First-principles data

formula & space group & system & functional & remark & result \\
\hline
zircon-type hafnium silicate & - & La-H pair (La$_\text{Hf}$–H$_\text{i}$), +1 charge state, S = 1/2, symmetry close to C1 & hybrid DFT (HSE06) & the defect's images may have set the spin's place & net spin on all the H atoms 0.00 electrons; net spin on all the Hf atoms -0.02 electrons; net spin on all the La atoms 0.00 electrons; net spin on all the O atoms 1.03 electrons; net spin on all the Si atoms -0.01 electrons \\
HfZrO4 & Pc & Sc on Hf's site next to interstitial H, polar orthorhombic phase, Hf and Zr in alternate (001) planes, charge +1, spin 1/2, about C1 symmetry & hybrid DFT (HSE06) & - & net spin on all the H atoms 0.00 electrons; net spin on all the Hf atoms -0.01 electrons; net spin on all the O atoms 1.04 electrons; net spin on all the Sc atoms -0.01 electrons; net spin on all the Zr atoms -0.02 electrons \\
magnesium oxide & - & Na-H pair (Na$_\text{Mg}$–H$_\text{i}$), q = -1, S = 1/2, approximately C_3v symmetry & DD-PBE0 on HSE06 geometries & this charge is never the stable one & net spin on all the H atoms 0.55 electrons; net spin on all the Mg atoms 0.02 electrons; net spin on all the Na atoms 0.00 electrons; net spin on all the O atoms 0.43 electrons \\
monoclinic HfO2 & P21/c & Y on Hf's site next to interstitial H, charge -1, spin 1/2, about C1 symmetry & hybrid DFT (HSE06) & this charge is never the stable one & net spin on all the H atoms 0.01 electrons; net spin on all the Hf atoms 0.64 electrons; net spin on all the O atoms 0.35 electrons; net spin on all the Y atoms 0.00 electrons \\